RPBE gives Zn at the Σ11 (113)[1-10] STGB in fcc Rh (1.19 solute atoms per nm²) (remark: the same calculation in r2SCAN missed its lab check) a minimum segregation energy over all sites, relative to the most stable bulk Rh site (negative if bound) of -0.13 eV.